Formula	Space group	Case	measured	Method	Remark	Result
nickelic oxide (Ni2O3)	#167	-	Ni2O3 (phase not stated): formation enthalpy = -490 kJ/mol, or -1.02 eV/atom (298 K)	GGA-PBE	-	ΔH_f -0.76 eV atom⁻¹
CdHgTe2	P3m1	-	-	GGA-PBEsol	-	cell parameter a 4.586 Å; unit-cell parameter c 7.516 Å; theoretical density 6.892 g/cm^3; nearest-neighbor distance averaged over all atoms 2.809 Å; min. internuclear distance 2.804 Å
TaKRb2O8	#121	neutral Vac(O) (site 2 of 2), 24-atom cell, from the pure elements	-	MACE-MPA-0+D3(BJ) (machine-learned potential)	-	formation energy E_f 0.22 eV
InCo2Sb	#12	(100) surface, 12.1 Å film	-	GGA-PBEsol	-	nearest-neighbor distance averaged over all atoms 2.502 Å; separation of the film's two opposite outermost atomic planes 10.50 Å; min. internuclear distance 2.451 Å
YCI	-	N substituting for C in a sheet, 12.5% N	-	GGA-PBEsol	-	density of states within about 0.4 eV of the Fermi energy 0.233 states/eV per atom
H2MnO2	#12	neutral Vac(H), 30-atom cell, from the pure elements	-	rSCAN	doubtful: it includes the strain energy of another functional's geometry	formation energy E_f 0.78 eV
Sn3Si5	#6	-	-	GFN1-xTB (tight binding)	-	bulk modulus B 74 GPa
hafnium zirconate (HfZrO4)	#11	neutral Vac(O) (site 2 of 4), 24-atom cell	-	HSE06@PBE	-	computed widest gap in the density of states around E_F 3.426 eV; computed E_gap (HOMO-LUMO) 2.115 eV